{"formula": "GaSnBi", "case": "(110) thin film, thickness t ≈ 12 Å", "xc": "HSE06", "remark": "doubtful", "electronic DOS in a window of about ±0.2 eV centered on the Fermi energy [states/eV per atom]": 0.356}
{"formula": "Sc₃Cu₄Si₂(10-10)", "sg": "P-62m", "case": "t_film = 21.9 Å", "xc": "PBEsol", "electronic DOS in a window of about ±0.2 eV centered on the Fermi energy [states/eV per atom]": 0.568}